DFT results

crystal	space group	theory	atomic volume [Å3/atom]
Pd2Ni	P-1	DFT-PBEsol	13.3